According to r2SCAN+rVV10, HfO2 (monoclinic, P21/c) (clamped to the polar phase's (101) plane at +1% biaxial strain, in its own lowest orientation) (remark: the monoclinic phase is strongly distorted) has a mean qB(Hf) of 2.74 e and a mean qB(O) of -1.37 e.